Computed values

compound  symmetry  system  functional  remark  result
Pb3ZrTi2O9  Pm  +3.6% biaxial strain in the (001) plane  DFT-PBE  doubtful  mean electron mass 1.08 m_e
fluorite-type cobalt disilicide  -  under biaxial strain of -1.5% in the (001) plane  PET-OMAD-S (machine-learned potential)  without LO-TO splitting  top optical phonon 349 cm-1
monoclinic Ga<sub>3</sub>AlAs<sub>3</sub>Sb  Cm, #8  -  PET-OMat-S (machine-learned potential)  -  volume 25.2 Å³/atom
Ag5Hg  P3m1  -  DFT-PBE  -  density of states within about 0.4 eV of the Fermi level 0.272 states/eV per atom